formula  space group  case  method  remark  result
α-N  Pa-3  +1.5% shear strain between [001] and [110]  vdW-DF  doubtful  hole conductivity effective mass (directional harmonic mean) 8.030 mₑ
SrPb$_2$Te$_3$  P-3m1, #164  -  DFT (LDA)  -  hole conductivity effective mass (directional harmonic mean) 0.202 mₑ; Hill shear modulus 25.18 GPa; Young's modulus E in the Hill approximation 63.82 GPa; second-order elastic constant C$_{11}$ 77.11 GPa; second-order elastic constant C$_{12}$ 21.80 GPa